Simulation summary

At the r²SCAN+rVV10 level, the ligand transfer F* + SiCl4 → Cl* + SiFCl3, which hands Cl to a top Li atom (originally bonded to 5 F) on LiF(100) surface (1.18 nm² supercell) shows a length of the newly formed Cl-Li bond in the product of 2.37 Å.